First-principles data

| Formula | Space group | Case | Functional | Remark | Result | lab value |
|---|---|---|---|---|---|---|
| NiMg5O6 | C2/m, #12 | - | r2SCAN+rVV10 | doubtful | conduction-band effective mass 4.66 m_e | - |
| HgCd2Te3 | P3m1, #156 | - | WC | doubtful: the gap is so narrow that the bands may be crossed or inverted | calculated band-gap energy 0.04 eV | - |
| TaLiNa2S4 | P-42m, #111 | - | r2SCAN meta-GGA | - | total (electronic + ionic) dielectric constant 3.3 | - |
| w-BN | - | +0.5% biaxial strain in the (11-20) plane | r2SCAN meta-GGA | - | lattice constant a 2.555 Å; length of lattice vector c 4.233 Å; D_calc 3.453 g/cm3; mean NN distance 1.564 Å; minimum distance from N to its nearest neighbors 1.564 Å; distance from N to its farthest first-shell neighbor 1.586 Å | unstrained BN (wurtzite, P63mc): a = 2.553, c = 4.228 Å (XRD), density = 3.48 g/cm³ (300 K) |
| Pt6TiIn | P4/mmm, #123 | - | r2SCAN+SOC | - | enthalpy of formation -0.69 eV atom⁻¹ | - |
| Sn2ZrS2Se4 | C2/m, #12 | at 2 GPa | rVV10 | - | atomic volume 24.5 Å³ per atom | - |
| Sn9Si | R3m, #160 | - | HSE06 hybrid DFT | - | enthalpy of formation 0.06 eV atom⁻¹ | - |
| monoclinic AlNbO4 | C2/m | +1% biaxial strain in the (001) plane | HSE06 hybrid DFT | - | calculated band-gap energy 5.09 eV | - |
| MgIn2Se4 | I-42m | - | GAM | - | atomic volume 31.0 Å³ per atom | - |
| Hf3TeSe | Cmcm, #63 | - | r2SCAN+rVV10 | - | electronic density of states near the Fermi level (within about 0.4 eV) 0.389 states/eV per atom | - |
| InAu2Pd | I-4m2, #119 | - | DFT (PBEsol) | - | enthalpy of formation -0.29 eV atom⁻¹ | - |
| Mn3BeSe4 | Cm, #8 | - | DFT-LDA | - | magnetic moment per atom 0.00 μ_B/atom | - |
| Al5As2Sb3 | R-3m, #166 | -3% biaxial strain in the (11-20) plane | HSE06 hybrid DFT | - | electronic density of states near the Fermi level (within about 0.2 eV) 0.340 states/eV per atom; avg. in-plane stress (+ = tension) -4.006 GPa | - |
| GaZr2N | R3m, #160 | - | r2SCAN meta-GGA | - | enthalpy of formation -1.25 eV atom⁻¹ | - |
| MgPb3Se4 | P4/mmm, #123 | - | DFT (PBEsol) | - | shear modulus (VRH average) 29.36 GPa; polycrystalline Young's modulus (Hill) 74.57 GPa; C11 92.20 GPa; C12 54.34 GPa; C13 14.97 GPa; C33 133.2 GPa | - |
| YMoGe | P4/nmm | - | DFT-LDA | - | magnetic moment per atom 0.00 μ_B/atom | - |